First-principles data

bare Cu(111) versus amorphous HfO2 with 6.7 OH per nm², initial uptake of (cyclopentadienyl)tris(dimethylamido)hafnium after the inhibitor diethyl sulfide (100 Pa; a layer with a one-molecule gap in each cell wherever it stays), precursor at 10 Pa
functional: transition-state theory on optB88-vdW//r2SCAN+rVV10 (no better than guessing on published processes)
remark: r2SCAN+rVV10 missed its lab check on sticking probabilities; first steps on ideal surfaces, not a film's selectivity; one patch of a glass that a learned potential made; this approach missed its lab check on selectivity; uptake on Cu(111) is rough
log10 of the Cu(111)/HfO2 uptake rate ratio at 150 °C: -0.1
log10 of the Cu(111)/HfO2 uptake rate ratio at 250 °C: -0.8
log10 of the Cu(111)/HfO2 uptake rate ratio at 350 °C: -1.6